DFT results

## a-SiO2 (4.1 OH/nm²), band of the antisymmetric Si-O stretch of OH bonded to Si (mixed with the bend of OH bonded to Si; one mode per cell) at the reacting site before the step O-H* + HfCl4 → O-HfCl3* + HCl, cell covering 1.5 square nanometres
GGA-PBEsol results
remark: not checked against measurements; one small patch, and a learned potential made the glass; rough, from few k-points
in-plane infrared intensity Ix + Iy per cell: 22 km/mol